Computed values

Ge on Si's site next to a vacancy of Si in diamond cubic Si (Fd-3m) (in its lowest form at each charge) was studied in DD-r2SCAN (remark: the spin is unsure), where its lowest principal value of the elastic dipole (positive if it expands the crystal) (charge 0) equals -18.2 eV, its middle principal value of the elastic dipole (positive if it expands the crystal) (charge 0) equals -17.8 eV and its highest principal value of the elastic dipole (positive if it expands the crystal) (charge 0) equals 1.9 eV.